Calculated properties

PbTi2HfO6 in P4/mmm | DFT-PBE | density of states within about 0.2 eV of the Fermi level: 0.682 states/eV per atom | largest spin moment on one atom: 0.001 μB